crystal; symmetry; theory; atomic volume [Å³ per atom]
Cu2Sb2Sr; P4/nmm, no. 129; PBEsol; 21.7
Nb3O8W; Pmmm, no. 47; PBE; 11.8